DFT results

- orthorhombic CdPtGe (Pnma): r²SCAN mean atomic volume 17.9 Å³/atom
- Pd3AgZn (C2/m): PBEsol wavenumber of the lowest-lying optical phonon at the Brillouin zone centre (negative if imaginary) 69.59 cm^-1